At the PBEsol (partly with r2SCAN force constants) + T-matrix and Boltzmann transport level, a calcium dopant on a zinc site (CaZn) in GaInZnO₄ in R3m (ordered model, neutral, 1e20 defects/cm³) (remark: the same calculation in r2SCAN missed its lab check; the real, disordered material conducts heat much less well) shows a mean phonon-defect scattering rate from the mass change alone (1.5 THz) of 0.085 ns⁻¹ and a mean phonon-defect scattering rate from the mass change alone (2 THz) of 0.33 ns⁻¹.
According to r2SCAN + T-matrix and Boltzmann transport, a tungsten dopant on a germanium site (WGe) in zinc-blende GeSi (ordered model, charge -2, no free-carrier scattering, 1e20 defects/cm³) (remark: this method missed its lab check on dopants that give free carriers; the real, disordered material conducts heat much less well) has a mean phonon-defect scattering rate from the mass change alone (0.5 THz) of 0.024 ns⁻¹, a mean phonon-defect scattering rate from the mass change alone (1 THz) of 0.50 ns⁻¹, a mean phonon-defect scattering rate from the mass change alone (1.5 THz) of 4.5 ns⁻¹, a mean phonon-defect scattering rate from the mass change alone (2 THz) of 53 ns⁻¹, a mean phonon-defect scattering rate from the mass change alone (3 THz) of 56 ns⁻¹ and a mean phonon-defect scattering rate from the mass change alone (4 THz) of 36 ns⁻¹.